{"compound": "Ba2MnNbO6", "space_group": "#15", "method": "r2SCAN+U", "dNN(Nb–O) [Å]": 1.91, "dNN(Mn–O) [Å]": 1.97, "dNN(Ba–O) [Å]": 2.77}
{"compound": "Ga3Hf5S", "space_group": "#193", "method": "r²SCAN", "unscreened Drude ħω_p [eV]": 2.59, "minimum principal-axis bare plasma energy ħω_p,min [eV]": 2.49, "lowest plasmon excitation energy [eV]": 18.14, "absorptance averaged over the solar spectrum in the opaque limit [%]": 48, "visible light transmittance of a 10 nm film [%]": 24, "spectral width of the hyperbolic regime [eV]": 0.00}
{"compound": "HfLiPd6", "space_group": "#123", "method": "r²SCAN", "interband ε2 at 3 eV": 15, "interband ε2 at 5 eV": 6.3}
{"compound": "CoRh2Sr2", "space_group": "#71", "method": "r²SCAN", "electric field gradient Vzz at Sr [×10²¹ V/m²]": -7.39, "Sr-site field-gradient asymmetry parameter": 0.58, "Sr quadrupolar coupling magnitude [MHz]": 54.5, "highest NQR transition frequency for Sr [MHz]": 8.83, "electric field gradient Vzz at Co [×10²¹ V/m²]": -0.64, "Co-site field-gradient asymmetry parameter": 0.83}